First-principles data

HfIn2Ga in I-4m2 by HSE06 => mean atomic volume 20.6 Å³ per atom
tetragonal Zn$_4$SSe$_2$Te in I$\bar{4}$2m by AM05+U => mean atomic volume 22.2 Å³ per atom
tetragonal CuInSiSe$_4$ in I$\bar{4}$ by OFR2 => mean atomic volume 24.5 Å³ per atom
monoclinic PtCuZn$_4$ in C2/m by PBEsol => mean atomic volume 13.4 Å³ per atom